DFT results

transition-state theory on RPBE//r2SCAN+rVV10 predicts that the reaction O-Hf(C5H5)(OH)2* + H2O → O-Hf(OH)3* + CpH (co-reactant's ligand exchange; following O-H* + HfCp(NMe2)3 → O-Hf(C5H5)(NMe2)2* + HNMe2 and then O-Hf(C5H5)(NMe2)2* + H2O → O-Hf(C5H5)(NMe2)(OH)* + HNMe2 and then O-Hf(C5H5)(NMe2)(OH)* + H2O → O-Hf(C5H5)(OH)2* + HNMe2; the grafted Hf is bonded to one O of the surface) on low-cristobalite SiO₂(101) with 4.9 single silanol groups per square nanometre (1.63 nm² surface cell) (remark: r2SCAN+rVV10 missed its lab check on barriers; a higher saddle may lie on the way) has a log₁₀ of the first-order rate constant for reaction from the adsorbed state, in s⁻¹, at 300 °C of 2.7 and a log₁₀ of the first-order rate constant for reaction from the adsorbed state, in s⁻¹, at 400 °C of 4.2.
transition-state theory on HSE06-D3(BJ)//r2SCAN+rVV10 with a ωB97M-V cluster correction predicts that the reaction Cl* + H* → HCl(g) (recombinative desorption) at two neighbouring rebonded atoms at a step's foot (Ge-Cl and Ge-H) on Cl-covered Si(001)-(2×1) with rebonded SB step edges, apart from the reacting sites (4.73 nm² surface cell) (remark: r2SCAN+rVV10 missed its lab check on barriers; a state with two lone dangling bonds may have a lower, spin-polarized form; the products lie above the transition state; the saddle may be that of another motion) has a base-10 logarithm of the barrier-crossing rate constant in s⁻¹ at 400 °C of -0.4, a base-10 logarithm of the barrier-crossing rate constant in s⁻¹ at 600 °C of 3.0, a base-10 logarithm of the barrier-crossing rate constant in s⁻¹ at 800 °C of 5.2 and a base-10 logarithm of the barrier-crossing rate constant in s⁻¹ at 1000 °C of 6.6.
transition-state theory on r2SCAN+rVV10 predicts that the reaction PH3(g) → PH2* + H* (dissociative adsorption; PH2 goes to the Si rest atom and H to the Si adatom) at an adatom and the nearest rest atom (bare Si and bare Si) on clean adatom-covered Si(111)-(2×2) surface (1.54 nm² surface cell) (remark: this method missed its lab check on barriers; the path was followed in a higher electronic state; the surface has already gained unpaired spins) has a log₁₀ of the first-order rate constant for reaction from the adsorbed state, in s⁻¹, at 400 °C of 10.5, a log₁₀ of the first-order rate constant for reaction from the adsorbed state, in s⁻¹, at 600 °C of 10.8, a log₁₀ of the first-order rate constant for reaction from the adsorbed state, in s⁻¹, at 800 °C of 11.0 and a log₁₀ of the first-order rate constant for reaction from the adsorbed state, in s⁻¹, at 1000 °C of 11.1.